Simulation summary

We ran SevenNet-l3i5 (machine-learned potential) on Zr4Si5Ge3 (space group Cm) and found that its G_H is 60.05 GPa, its E_VRH is 153.4 GPa, its highest zone-center phonon frequency of the computed cell is 394.0 cm^-1, its mixing energy relative to ZrSi2 and ZrGe2 in the Cmcm structure is 29.42 meV/atom, its isotropic Poisson ratio (VRH) is 0.278 and its polycrystalline longitudinal sound velocity is 5.836 km s⁻¹.
We ran PBEsol on OSr2Te (space group Cmcm, #63) and found that its G_H is 22.21 GPa, its E_VRH is 57.03 GPa, its isotropic Poisson ratio (VRH) is 0.284, its polycrystalline longitudinal sound velocity is 3.924 km s⁻¹, its v_t (polycrystal) is 2.157 km s⁻¹ and its Θ_D (elastic) is 236.5 K.
When LaGaAl2O6 (space group P-1) is calculated with MACE-MPA-0+D3(BJ) (machine-learned potential), the G_H is 61.63 GPa, the E_VRH is 159.4 GPa, the highest zone-center phonon frequency of the computed cell is 805.1 cm^-1, the isotropic Poisson ratio (VRH) is 0.293, the polycrystalline longitudinal sound velocity is 6.627 km s⁻¹ and the v_t (polycrystal) is 3.586 km s⁻¹.
We ran MACE-MPA-0 (machine-learned potential) on Ba3In2Sb4 (space group C2/m) and found that its G_H is 12.53 GPa, its E_VRH is 32.29 GPa, its highest zone-center phonon frequency of the computed cell is 124.4 cm^-1, its isotropic Poisson ratio (VRH) is 0.288, its polycrystalline longitudinal sound velocity is 2.743 km s⁻¹ and its v_t (polycrystal) is 1.496 km s⁻¹.
We ran MACE-MPA-0 (machine-learned potential) on AsBa2Ge2P3 (space group C2, #5) and found that its G_H is 16.40 GPa, its E_VRH is 44.12 GPa, its highest zone-center phonon frequency of the computed cell is 341.9 cm^-1, its mixing energy relative to BaGeP2 and BaGeAs2 in the I-42d structure is 7.427 meV/atom, its isotropic Poisson ratio (VRH) is 0.345 and its polycrystalline longitudinal sound velocity is 3.933 km s⁻¹.
When orthorhombic perovskite GeO3Zn is calculated with PBEsol, the G_H is 106.8 GPa, the E_VRH is 275.4 GPa, the isotropic Poisson ratio (VRH) is 0.289, the polycrystalline longitudinal sound velocity is 7.384 km s⁻¹, the v_t (polycrystal) is 4.021 km s⁻¹ and the Θ_D (elastic) is 633.8 K.
When Ba2MgMoO6 (space group Fm-3m, #225) is calculated with r2SCAN, the G_H is 82.68 GPa, the E_VRH is 206.2 GPa, the C11 is 220.0 GPa, the C12 is 93.50 GPa, the C44 is 98.93 GPa and the isotropic Poisson ratio (VRH) is 0.247.
When Ge2SiSn3 (space group I-4m2, #119) is calculated with PBEsol, the G_H is 31.87 GPa, the E_VRH is 80.14 GPa, the C11 is 100.9 GPa, the C12 is 25.25 GPa, the C13 is 39.47 GPa and the C33 is 85.18 GPa.
We ran PET-OMAD-S+D3(BJ) (machine-learned potential) on Al3GaMg4Se6Te4 (space group Cm, #8) and found that its G_H is 17.81 GPa, its E_VRH is 47.17 GPa, its highest zone-center phonon frequency of the computed cell is 394.2 cm^-1, its mixing energy relative to Mg2Ga2Te2Se3 and Mg2Al2Te2Se3 in the P-3m1 structure is -0.435 meV/atom and its isotropic Poisson ratio (VRH) is 0.324.
When O4ScW (space group Cmmm, #65) is calculated with PET-OMat-S (machine-learned potential) (remark: doubtful: it relaxed to a cell whose proportions differ from the given one's by over 8%), the G_H is 85.73 GPa, the E_VRH is 223.7 GPa, the isotropic Poisson ratio (VRH) is 0.305, the polycrystalline longitudinal sound velocity is 6.774 km s⁻¹, the v_t (polycrystal) is 3.590 km s⁻¹ and the Θ_D (elastic) is 519.2 K.
When H8N2IBr (space group P4mm) is calculated with r2SCAN+D3(BJ), the G_H is 9.19 GPa, the E_VRH is 22.73 GPa, the mixing energy relative to H4NI and H4NBr in the P4/nmm structure is 4.697 meV/atom and the isotropic Poisson ratio (VRH) is 0.237.
When InPt2Sn3Sr2 (space group Cm, #8) is calculated with PET-MAD-S 1.6 (machine-learned potential), the G_H is 25.00 GPa, the E_VRH is 65.24 GPa, the isotropic Poisson ratio (VRH) is 0.305, the polycrystalline longitudinal sound velocity is 3.224 km s⁻¹, the v_t (polycrystal) is 1.708 km s⁻¹ and the Θ_D (elastic) is 194.1 K.
When BInNiRh2 (space group P4/mmm, #123) is calculated with r2SCAN, the G_H is 89.06 GPa, the E_VRH is 233.3 GPa, the C11 is 387.9 GPa, the C12 is 127.8 GPa, the C13 is 116.9 GPa and the C33 is 346.3 GPa.
We ran r2SCAN on Al3B2N5 (space group Imm2, #44) and found that its G_H is 171.7 GPa, its E_VRH is 421.9 GPa, its isotropic Poisson ratio (VRH) is 0.229, its empirically predicted hardness H_V is 25.92 GPa, its polycrystalline longitudinal sound velocity is 12.03 km s⁻¹ and its v_t (polycrystal) is 7.136 km s⁻¹.
When InS (space group C2/m, #12) is calculated with r2SCAN+D3(BJ), the G_H is 16.97 GPa and the E_VRH is 43.09 GPa.
We ran PET-OMat-S (machine-learned potential) on CoFe12NiPt2 (space group I4/mmm, #139) and found that its G_H is 60.15 GPa, its E_VRH is 160.7 GPa, its highest zone-center phonon frequency of the computed cell is 278.2 cm^-1, its isotropic Poisson ratio (VRH) is 0.336, its polycrystalline longitudinal sound velocity is 4.961 km s⁻¹ and its v_t (polycrystal) is 2.465 km s⁻¹.
When Co2Fe2Ni (space group I4mm, #107) is calculated with EAM (force field), the G_H is 50.63 GPa, the E_VRH is 136.6 GPa, the C11 is 257.7 GPa, the C12 is 54.84 GPa, the C13 is 139.8 GPa and the C33 is 169.5 GPa.
We ran HSE06 on Pb2ZrSnO6 (space group R3) and found that its G_H is 69.32 GPa, its E_VRH is 170.9 GPa, its mixing energy relative to PbSnO3 and PbZrO3 in the R3c structure is -15.75 meV/atom, its isotropic Poisson ratio (VRH) is 0.233, its polycrystalline longitudinal sound velocity is 4.835 km s⁻¹ and its v_t (polycrystal) is 2.853 km s⁻¹.
We ran PET-OMAD-S (machine-learned potential) on IrRu3W4 (space group Fmm2, #42) and found that its G_H is 131.3 GPa, its E_VRH is 345.7 GPa, its highest zone-center phonon frequency of the computed cell is 267.4 cm^-1, its mixing energy relative to WIr and WRu in the Pmma structure is -7.636 meV/atom, its isotropic Poisson ratio (VRH) is 0.316 and its polycrystalline longitudinal sound velocity is 5.277 km s⁻¹.
We ran PET-MAD-S 1.6 (machine-learned potential) on Ga6La3ScY5 (space group F222, #22) and found that its G_H is 16.62 GPa, its E_VRH is 45.19 GPa, its highest zone-center phonon frequency of the computed cell is 229.5 cm^-1, its mixing energy relative to LaSc2Ga2 and LaY2Ga2 in the I4/mmm structure is 4.472 meV/atom, its isotropic Poisson ratio (VRH) is 0.360 and its polycrystalline longitudinal sound velocity is 3.726 km s⁻¹.
We ran SevenNet-l3i5 (machine-learned potential) on Pb2SnSTe2 (space group P-3m1) and found that its G_H is 20.90 GPa, its E_VRH is 53.64 GPa, its C11 is 66.87 GPa, its C12 is 24.16 GPa, its C13 is 32.57 GPa and its C33 is 59.20 GPa.
When GeSc8Se4Sn3 (space group R-3m, #166) is calculated with PET-OMAD-S (machine-learned potential), the G_H is 31.38 GPa, the E_VRH is 82.25 GPa, the C11 is 100.5 GPa, the C12 is 41.27 GPa, the C13 is 67.70 GPa and the C33 is 111.6 GPa.
When CuGaHfPd (space group F-43m, #216) is calculated with PET-OMAD-S (machine-learned potential), the G_H is 18.09 GPa, the E_VRH is 52.13 GPa, the C11 is 155.0 GPa, the C12 is 142.0 GPa, the C44 is 34.80 GPa and the isotropic Poisson ratio (VRH) is 0.441.
We ran PET-OMat-S (machine-learned potential) on Zr2Ti2CrN5 (space group I4mm) (remark: not the ground state) and found that its G_H is 127.6 GPa, its E_VRH is 322.8 GPa, its C11 is 407.6 GPa, its C12 is 160.8 GPa, its C13 is 118.8 GPa and its C33 is 442.4 GPa.
We ran PBEsol on MgMoO4Sc (space group Imma, #74) and found that its G_H is 59.37 GPa, its E_VRH is 160.5 GPa and its isotropic Poisson ratio (VRH) is 0.352.
We ran PET-MAD-S 1.6+D3(BJ) (machine-learned potential) on I2Se2Zr (space group C2/m, #12) and found that its G_H is 12.03 GPa, its E_VRH is 29.89 GPa and its isotropic Poisson ratio (VRH) is 0.242.
When AlC2Nb4P (space group P-6m2, #187) is calculated with SevenNet-0 (machine-learned potential), the G_H is 62.03 GPa, the E_VRH is 165.5 GPa, the C11 is 221.8 GPa, the C12 is 106.9 GPa, the C13 is 144.5 GPa and the C33 is 301.4 GPa.
When O4S3TeZr4 (space group I4mm, #107) is calculated with MACE-MPA-0+D3(BJ) (machine-learned potential), the G_H is 50.40 GPa, the E_VRH is 125.0 GPa, the highest zone-center phonon frequency of the computed cell is 639.9 cm^-1 and the isotropic Poisson ratio (VRH) is 0.240.
We ran PET-OMat-S (machine-learned potential) on CoPt (space group P4/nmm, #129) and found that its G_H is 90.71 GPa, its E_VRH is 237.6 GPa, its C11 is 382.4 GPa, its C12 is 103.2 GPa, its C13 is 158.9 GPa and its C33 is 272.4 GPa. Measurements on CoPt (phase not stated) find a Young's modulus of 196.13 GPa (tempered after quenching, partly ordered).
When Cu4SiSnTe6 (space group Cm, #8) is calculated with MACE-MPA-0 (machine-learned potential), the G_H is 18.53 GPa, the E_VRH is 49.06 GPa, the highest zone-center phonon frequency of the computed cell is 302.0 cm^-1, the mixing energy relative to Cu2SnTe3 and Cu2SiTe3 in the Imm2 structure is -1.509 meV/atom, the isotropic Poisson ratio (VRH) is 0.324 and the polycrystalline longitudinal sound velocity is 3.519 km s⁻¹.
When B4CaV (space group P6/mmm, #191) is calculated with PET-MAD-S 1.6 (machine-learned potential), the G_H is 182.9 GPa, the E_VRH is 405.0 GPa, the C11 is 468.8 GPa, the C12 is 32.46 GPa, the C13 is 54.13 GPa and the C33 is 338.5 GPa.
We ran r2SCAN on AsIn4PSb2 (space group I-4, #82) and found that its G_H is 26.77 GPa, its E_VRH is 68.58 GPa, its mixing energy relative to In2PSb and In2AsSb in the I-42d structure is 0.771 meV/atom, its isotropic Poisson ratio (VRH) is 0.281, its empirically predicted hardness H_V is 4.042 GPa and its polycrystalline longitudinal sound velocity is 4.021 km s⁻¹.